Calculated properties

According to PBEsol on r2SCAN geometries, Sn on Hf's site in amorphous Hf41Si11N48 (mean over sites) (remark: not checked against measurements; a learned potential made the glass; other atoms move most in some hops; some hops end in hardly any well; some hops differ from the host atom's; sites were chosen for an easy hop of the host's atom) has a ΔQ relative to Hf self-diffusion (ΔE<sub>m</sub> − E<sub>b</sub>, vacancy mechanism, E<sub>b</sub> > 0 for attraction) of -1.36 eV.